DFT results

At the DFT-r2SCAN level, CrV2Te4 (space group Cm) shows a log moment slope with log volume of 0.33 and a hydrostatic bulk modulus of 55.7 GPa.

At the DFT-r2SCAN level, ScCo12B6 (space group R-3m) shows a log moment slope with log volume of 2.10 and a hydrostatic bulk modulus of 216 GPa.

At the DFT-r2SCAN level, EuPdZn (space group Pnma, #62) shows a log moment slope with log volume of 0.00 and a hydrostatic bulk modulus of 68.1 GPa.

At the DFT-r2SCAN level, Gd3MnB7 (space group Cmcm, #63) shows a log moment slope with log volume of 0.30 and a hydrostatic bulk modulus of 153 GPa.